Within r²SCAN, the LaPrNi8Ru2(1 1 0) surface (space group C222) is found to have a surface energy of 1.9 J/m2.